Computed values

W at the Σ7 (21-30)[0001] STGB of Ru (hcp), replacing Ru, 3.28 solute atoms per nm²; PBEsol + Landauer transport (remark: the same calculation in r2SCAN missed its lab check on pure metals' clean boundaries; may not be converged); excess specific resistance relative to the clean boundary: 0.116 fΩ m²; area-normalized resistance: 0.695 fΩ m²; mean electron reflection probability: 50.3 %; area-normalised Landauer conductance, G/A: 0.7239 ×10¹⁵ S/m²
InGaZnO4 (#10), vacant Zn site paired with In-site Hf, Ga and Zn ordered in rows, charge -1, on the In site with 6 O at 2.17 to 2.23 Å, atom: O with 2 Ga at 1.83 Å and 1 Zn at 2.13 Å, 2.1 Å from the defect; PBEsol ΔSCF on r²SCAN geometries (remark: such values missed their lab check); O 1s core-level shift relative to the same site in the perfect crystal: -1.11 eV; O 1s core-level shift with respect to the site-averaged pristine bulk value: -0.85 eV
Rh (Fm-3m), Ag on Rh's site at the 1/2⟨110⟩ edge dislocation, Burgers vector 1/2⟨110⟩, line along ⟨112⟩, glide plane (111), one defect per 9.3 Å of line; PBEsol; Ag nearest-neighbour distance at the dislocation core: 2.64 Å; Löwdin atomic charge of Ag at the dislocation core: 0.46 e; distance of the lowest-energy site from the dislocation core centre: 4.4 Å; excess Voronoi cell volume at its preferred segregation site in the solute-free core: 7.6 %
amorphous SiO2 with a free OH density of 1.4 nm⁻², etch step (*O)3SiF + HF(g) → (*O)2SiF2 + *OH (HF breaking the Si-O back bond), Si center, neighbors before reaction F (1.58 Å), O (1.63 Å), O (1.63 Å) and O (1.65 Å), scission of the 1.65 Å bond, 1.45 nm² cell; transition-state theory on HSE06-D3(BJ)//r²SCAN+rVV10 (remark: r2SCAN+rVV10 missed its lab check on barriers; one patch of a glass that a learned potential made; one site of one small amorphous model; other bonds change too; the surface is metastable, as it has a lower form); log10(r/s⁻¹) for barrier crossing per vacant site from the gas at 1 Torr and 25 °C: -10.8; log10(r/s⁻¹) for barrier crossing per vacant site from the gas at 1 Torr and 250 °C: -5.1; log10(r/s⁻¹) for barrier crossing per vacant site from the gas at 1 Torr and 600 °C: -2.1; log10 of the elementary-step rate constant in s⁻¹ from the adsorbed state at T = 25 °C: -9.7; log10 of the elementary-step rate constant in s⁻¹ from the adsorbed state at T = 250 °C: -0.3; log10 of the elementary-step rate constant in s⁻¹ from the adsorbed state at T = 600 °C: 4.7
gaseous CuCl(py), name: chloro(pyridine)copper; ωB97M-V//ωB97X-D3(BJ); C 2p character of the excess-electron orbital in the relaxed anion: 69 %; N 2p character of the excess-electron orbital in the relaxed anion: 26 %; r.m.s. radius of the attached electron's orbital in the geometry-optimised anion: 2.0 Å
monoclinic HfO2 (P21/c), Cu on Hf's site, in its lowest form at each charge; DD-r²SCAN (remark: the supercell may bias an open shell's anisotropy; not checked against measurements); gradient of formation energy against tensile biaxial strain, (001) plane, charge -2, p-type limit (EF at VBM): -103 meV/%; strain coefficient of the formation energy for uniaxial stress along [100], tension positive, charge state q = -2, EF = VBM: -75 meV/%
perovskite CaTiO3, (001) film clamped to the lattice of SrRuO3, space group Pmn21, pseudocubic axes a ≤ b; PBEsol (remark: not checked against measurements; the cell is polar, so this may be a frozen ferroelectric's response); polarization P from ionic displacements and formal charges: 23.6 μC/cm²
borosilicate glass (Si30B8O72 model, Si:B = 15:4), one Ar atom; transition-state theory on r²SCAN+rVV10 (remark: not checked against measurements; the glass is a bond-switching model; uncertain by an order of magnitude or more; a real film may be far more permeable); 5-cell median of log₁₀ permeability at 200 °C in the dilute limit, with permeability in mol·m/(m²·s·Pa): -23.7; 5-cell median of log₁₀ permeability at 400 °C in the dilute limit, with permeability in mol·m/(m²·s·Pa): -20.8; 5-cell median of log₁₀ permeability at 900 °C in the dilute limit, with permeability in mol·m/(m²·s·Pa): -17.9
rutile TiO2, (101) film strained 25% of the way to the lattice of SnO2, space group P1, the ideal rutile cell's axes, single domain at 0 K and fixed strain; r²SCAN+rVV10 with PBEsol's Born charges and ε∞ (remark: this method missed its lab check; its symmetry isn't settled; undoped rutile TiO2 comes out much too soft); static relative permittivity εr (lowest principal value): 217; intermediate principal component of the diagonalized static dielectric tensor: 249; highest principal value of the static permittivity tensor: 560
NiAl (Pm-3m), F migration by the interstitial mechanism; r²SCAN+rVV10 on rescaled r²SCAN geometries (remark: not checked against measurements); 3D migration energy barrier Em without zero-point correction: 0.34 eV; migration energy Em for three-dimensional diffusion including r2SCAN ZPE: 0.33 eV
HfF4(100), reaction Hf(CH3)* + 3 F* → Hf vacancy + HfF3(CH3)(g) at a top Hf atom (originally bonded to 6 F), 1.52 nm² cell; HSE06-D3(BJ)//r²SCAN+rVV10 (remark: not checked against measurements); ΔE_des of the etch product: 3.19 eV
F/W(110) with 4.7 F atoms nm⁻² adsorbed on the originally clean surface, 0.85 nm² supercell; r²SCAN+rVV10 (remark: from a provisional projection); mean ICOHP of the intact W–W back bonds before modification, for surface W bonded to 1 F of the added atoms: -2.60 eV; mean ICOHP of the intact W–W back bonds after modification, for surface W bonded to 1 added F: -2.46 eV
bare Ir(111), reaction N2H4 → NH2* + NH2* (dissociative adsorption), 1.02 nm² cell; transition-state theory on r²SCAN+rVV10 (remark: this method missed its lab check on barriers); log10 k_ads→TS (k in s⁻¹) at 100 °C: 9.3; log10 k_ads→TS (k in s⁻¹) at 200 °C: 10.1; log10 k_ads→TS (k in s⁻¹) at 300 °C: 10.6; log10 k_ads→TS (k in s⁻¹) at 400 °C: 11.0
amorphous In2O3 (a-In2O3), In atom (bonded to 6 O; 2.66 Å from the defect) (the higher in shift of 2 such) at an O vacancy holding two H (charge +2; as one H on metal and a hydroxyl; the missing O was bonded to 4 In; nearest metals In at 2.0 Å, In at 2.3 Å, In at 2.4 Å, In at 3.0 Å and In at 3.7 Å); r²SCAN (remark: not checked against measurements; a learned potential made the glass; without the cell's charged background, about 0.2 eV higher per unit of positive charge; with the core hole its sign may differ); initial-state chemical shift of the In 1s binding energy from its mean in the defect-free film: 0.33 eV; initial-state chemical shift of the In 1s XPS binding energy from the same atom's defect-free value: 0.29 eV
4H-SiC (P63mc), interstitial Pt, net spin 0 μB at charge +2 and 1 μB at charge +1; DD-r²SCAN (remark: such barriers missed their lab check, and real ones can be far lower); ΔEb for h⁺ capture (Marcus), initial charge state +1: 0.01 eV
Cu (111), bare, reaction [C5H7O2]* + Ru(tmm)(CO)3 → [C5H7O2]Ru(tmm)(CO)2* + CO (Ru(tmm)(CO)3 = tricarbonyl(trimethylenemethane)ruthenium) at a full inhibitor layer of acetylacetone (enol) (bound by Hacac → C5H7O2* + ½ H2; 2.7 per nm²), 1.48 nm² supercell, gas pressure 10 Pa; transition-state theory on optB88-vdW//r²SCAN+rVV10 (remark: not checked against measurements; from a constrained structure, not a true saddle; with estimated vibrations); log10 of the rate constant from the adsorbed state in s⁻¹ at 250 °C: -5.5
a-Si3N4 slab terminated by NH2 (4.3 nm⁻²) and NH (4.3 nm⁻²), reaction N-H* + Mo(NtBu)2(NMe2)2 → N-Mo(NtBu)2(NMe2)* + HNMe2 (Mo(NtBu)2(NMe2)2 = bis(tert-butylimido)bis(dimethylamido)molybdenum) at a full inhibitor layer of acetic acid (bound by AcOH + NH2* → C2H3O2* + NH3; 4.3 per nm²), 1.16 nm² supercell, gas pressure 10 Pa; transition-state theory on ωB97M-V//r²SCAN+rVV10 (remark: not checked against measurements; an unconfirmed saddle; crowded by its periodic images; its edge-sharing tetrahedra may be unusually reactive; one patch of a glass that a learned potential made; the slab has a lower form; with estimated vibrations); log10 of the site-normalized net reaction rate in s⁻¹ at 150 °C, with competing channels neglected: -17.1; log10 of the site-normalized net reaction rate in s⁻¹ at 250 °C, with competing channels neglected: -14.8; log10 of the site-normalized net reaction rate in s⁻¹ at 350 °C, with competing channels neglected: -13.3
OH-terminated amorphous TiO2 (4.1 OH nm⁻²), tetrakis(dimethylamido)titanium adsorbed on a full inhibitor layer of butanethiol (bound by BuSH + OH* → C4H9S* + H2O; 2.7 per nm²), less one molecule per cell,, surface cell area 1.46 nm²; transition-state theory on HSE06-D3(BJ)//r²SCAN+rVV10 (remark: not checked against measurements; one patch of a glass that a learned potential made; with estimated vibrations); Arrhenius Ea for molecular desorption at 250 °C: 1.57 eV; log10[k_des,mol (s⁻¹)] at 150 °C: 2.0; log10[k_des,mol (s⁻¹)] at 250 °C: 5.6; log10[k_des,mol (s⁻¹)] at 350 °C: 8.0
zinc-blende InAs (#216), As-site Cl, 1E20 defects/cc, defect charge +2, free-carrier scattering off; r²SCAN + T-matrix and Boltzmann transport (remark: this method missed its lab check on dopants that give free carriers; the host's gap nearly or wholly closes in this functional); average phonon-defect scattering rate at 0.5 THz due to the mass difference only: 0.0072 ns⁻¹; average phonon-defect scattering rate at 1 THz due to the mass difference only: 0.16 ns⁻¹; average phonon-defect scattering rate at 1.5 THz due to the mass difference only: 2.1 ns⁻¹; average phonon-defect scattering rate at 2 THz due to the mass difference only: 3.0 ns⁻¹
an extra O atom in amorphous Ti35Si22N43, mean over cells, without zero-point energy; PBEsol on rescaled r²SCAN geometries (remark: not checked against measurements; a site's energy may be too low, if the glass itself settled; a most stable site has a host atom moved to another place, and a lower one may have been missed; for H in metallic glasses such barriers are mostly above the measured ones; a learned potential made the glass); activation energy for diffusion: 2.03 eV
free-standing ZrO2 slab (parent phase: polar orthorhombic Pca21, orientation: (011), cation layers: 6), polar direction c, 38 Å² surface cell with 1 H⁺ attached to the negative face and 1 OH⁻ to the positive face; HSE06 on r²SCAN+rVV10 geometries (remark: this method missed its lab check; sensitive to the arrangement of H; the k-mesh can miss a band edge); ionization energy from the bulk VBM at the positive polar surface: 8.04 eV; ionization energy from the bulk VBM at the negative polar surface: 6.86 eV
GaN (#186), interstitial H atom at an edge-type threading dislocation (a-type), Burgers vector 1/3⟨11-20⟩, line along [0001], glide plane (1-100), core structure: 5/7 ring, one defect per 10.4 Å of line; dielectric-dependent r²SCAN hybrid on r²SCAN geometries (remark: the same calculation in r2SCAN missed its lab check in Si); Eb to the dislocation, attraction positive, EF − E_VBM = 51% of Eg, q = 0 at the core and +1 in the bulk: 2.71 eV
reaction TaCl2(OH)(g) + e⁻ → TaCl2⁻(g) + OH(g); CCSD(T)//ωB97X-D3(BJ) (remark: not checked against measurements; a ground state's spin is unsure); thermochemical onset at 0 K: 3.82 eV
gas-phase reaction PH2(vinyl) → PH2 + vinyl; ωB97M(2)//PBE0-D3(BJ) (remark: not checked against measurements); ΔH_diss(298 K) of the bond: 345.3 kJ/mol
diamond cubic Si (Fd-3m), S on Si's site next to a vacancy of Si, charge +1, spin 1/2, about Cs symmetry, nucleus: Si with 3 Si at 2.34 Å, with the most spin; DD-PBE0 on HSE06 geometries (remark: the isotropic part lacks core polarization); ²⁹Si isotropic hf coupling (Axx + Ayy + Azz)/3: -264 MHz; ²⁹Si anisotropic hyperfine parameter b (with A∥ = a + 2b): -52.0 MHz
wurtzite GaN with Mg on 8.33% of the cation sites and Zr on 8.33% of the cation sites, (0001) film at -2% biaxial strain, one quasi-random Ga40Mg4Zr4N48 cell, single domain; r²SCAN (remark: the same calculation in r2SCAN+rVV10 missed its lab check); piezoelectric charge constant d33,f of a clamped film, perpendicular to the film plane: 2.38 pm/V
L12 Pd3Sn, crystal structure from r2SCAN; r²SCAN + Boltzmann transport with a constant relaxation time (remark: this method missed its lab check on Hall coefficients for a constant mean free path); initial slope dρ_H/dB of the ordinary Hall resistivity at 295 K (negative if electron-like): 39.1 ×10⁻¹⁰ m³/C
Ga-substituted SiGe (F-43m, 3.7% Ga occupancy on the Si site, 8.7×10²⁰ cm⁻³), ordered-alloy model without spin-orbit coupling, periodic arrangement of neutral dopant atoms, undoped bulk r2SCAN cell dimensions; LAK on r²SCAN geometries (remark: not checked against measurements); energy separation of the L valley from the lowest conduction band minimum in the undoped crystal: 0.451 eV; change in L-valley energy upon doping, measured from the conduction band edge: 0.000 eV
one Co atom on a free-standing octahedral (1T) TiS2 monolayer missing one S atom from the upper face and a nearest S atom from the lower face, as adsorbed, periodic sheet model with 46 atoms; r²SCAN+rVV10; work function on the adatom side of the sheet: 5.44 eV
SiCl3I on the Si-terminated IrSi(011) surface (axes b < a < c); rev-vdW-DF2; shortest I-Ir distance (adsorbate I, surface Ir): 2.95 Å; longest Cl-Si bond length in the adsorbate: 2.06 Å; Si–I bond distance in the adsorbate: 2.49 Å
h-BN, B-site Ir; HSE06; emission bandwidth at 300 K for hole capture by a center of charge -1: 0.62 eV
amorphous WO3 with 4.1 OH per nm² (a model of tungsten's native oxide), reaction O-H* + RuCp2 → O-Ru(C5H5)* + CpH (RuCp2 = bis(cyclopentadienyl)ruthenium), 1.46 nm² cell, gas at 10 Pa; transition-state theory on HSE06-D3(BJ)//r²SCAN+rVV10 (remark: not checked against measurements; one patch of a glass that a learned potential made; other bonds change too; with estimated vibrations); log10 of the first-order rate constant for desorption of the gaseous product in s⁻¹ at 250 °C: 12.5